DFT results

| Compound | Symmetry | Functional | Density [g/cm³] | Mean distance to the nearest neighbour [Å] | Lattice constant a [Å] | Lattice constant b [Å] | Lattice constant c [Å] | Mean distance from the Cu site to its 8 nearest neighbours [Å] |
|---|---|---|---|---|---|---|---|---|
| CoCu | Cmme | DFT (PBE) | 8.799 | 2.423 | 2.653 | 4.146 | 8.404 | 2.490 |